Simulation summary

[HSE06-D3//r2SCAN+rVV10] GaMe3 adsorbed on bare wurtzite ZnO(10-10), intact molecule, surface coverage 0.75 nm^-2 (remark: not checked against measurements; partly dissociated, with a bond stretched by over 18%): adsorption energy (negative if bound) = -1.82 eV
[DD-r2SCAN] β-trisilicon tetranitride in P6_3/m, substitutional chromium on the silicon site (Cr_Si), spin magnetic moments of 3 and 4 μB in charge states -1 and -2, respectively (remark: such values missed their lab check): vertical emission energy if radiative (electron capture at charge -1) = 1.50 eV, vertical photoionization energy (electron release from charge -2) = 3.12 eV, vertical emission energy if radiative (hole capture at charge -2) = 3.83 eV, vertical photoionization energy (hole release from charge -1) = 5.45 eV
[r2SCAN] In2Bi in P63/mmc (remark: without dispersion, so weakly bound layers or chains may lie too far apart): lattice constant a = 5.515 Å, lattice constant c = 6.597 Å [experimental value: a = 5.496, c = 6.579 Å (C7)]
[r2SCAN] a-In–Ga–Zn–O with cation ratio In:Ga:Zn = 2:2:1, O atom (bonded to 1 In, 2 Ga and 1 Zn at 1.86 to 2.18 Å), sample 1, generated by quenching, no defect introduced (remark: such values missed their lab check; a learned potential made the glass): quadrupole coupling C_Q of ¹⁷O = -3.32 MHz, field-gradient asymmetry η = 0.83
[PBE0-D3(BJ)//ωB97X-D3(BJ)] gas-phase DI process e⁻ + ScCl3(NH3) → 2e⁻ + ScCl3⁺ + NH3 (remark: not checked against measurements): thermochemical threshold energy at 0 K = 12.29 eV
[r2SCAN+rVV10//rev-vdW-DF2] atomic phosphorus adsorbed as a layer on Ru(0001), slab area 1.02 × 10⁻¹⁴ cm² per cell: mean formation energy per adsorbate (1.0 per nm², against PH3(g) and H2(g)) = -2.41 eV, mean formation energy per adsorbate (3.9 per nm², against PH3(g) and H2(g)) = -2.30 eV, mean formation energy per adsorbate (5.9 per nm², against PH3(g) and H2(g)) = -2.12 eV, mean formation energy per adsorbate (7.9 per nm², against PH3(g) and H2(g)) = -2.07 eV, mean formation energy per adsorbate (9.8 per nm², against PH3(g) and H2(g)) = -1.91 eV, mean formation energy per adsorbate (11.8 per nm², against PH3(g) and H2(g)) = -1.74 eV
[ωB97M-V//ωB97X-D3(BJ)] gaseous Sn(OH), name: hydroxotin (remark: not checked against measurements): vertical ionization energy = 6.87 eV, adiabatic ionization energy = 6.68 eV, vertical electron affinity = 0.69 eV, adiabatic electron affinity = 0.79 eV, anion vertical detachment energy = 0.86 eV
[B2GP-PLYP-D3(BJ)//ωB97X-D3(BJ)] gaseous CO(OH)2, name: carbonic acid: vertical ionization energy = 11.70 eV, adiabatic ionization energy = 11.15 eV
[optB88-vdW//rev-vdW-DF2] reaction chd* → cyclo[CH2CHCHCHCHCH]* + H* on Si-terminated tetragonal MoSi2(112), chd: 1,3-cyclohexadiene (remark: not checked against measurements): reaction energy (each species adsorbed separately) = 0.08 eV
[PBE0-D3(BJ)] gas-phase reaction Mo(OMe)6 + NH3 → Mo(NH2)(OMe)5 + MeOH (remark: not checked against measurements; the barrier from the reactants' complex may be much higher): activation enthalpy at 298 K (one step, from separated reactants) = 78.7 kJ/mol, activation entropy at 298 K and 1 bar (one step, from separated reactants) = -184 J/(mol K)
[HSE06 on r2SCAN geometries] amorphous Ga-Zn oxide (Ga:Zn = 5:1), O atom (bonded to 3 Ga; 3.76 Å from the defect) at an O vacancy (charge +2; the missing O was bonded to 4 Ga; nearest metals Ga at 1.9 Å, Ga at 2.1 Å, Ga at 2.2 Å, Ga at 2.4 Å and Ga at 3.6 Å) (remark: such values missed their lab check; a learned potential made the glass): quadrupole coupling C_Q of ¹⁷O = 5.49 MHz
[LAK on r2SCAN geometries] amorphous ternary oxide containing indium and zinc in a mole ratio of 5 to 1, O atom (neighbours In at 2.03 Å (which has 5 O), In at 2.08 Å (6 O), In at 2.13 Å (6 O); H at 2.20 Å; 2.2 Å from the defect) at interstitial H (charge 0; as H on metal; nearest metals In at 2.0 Å, In at 2.1 Å, Zn at 3.1 Å, In at 3.2 Å and In at 3.5 Å) (remark: a learned potential made the glass; the structure isn't a minimum in HSE06; this form is never the stable one in HSE06): isotropic ¹⁷O hyperfine coupling = -55.0 MHz, principal ¹⁷O hyperfine value (smallest in size) = -20.0 MHz, principal ¹⁷O hyperfine value (middle in size) = -21.0 MHz, principal ¹⁷O hyperfine value (largest in size) = -124 MHz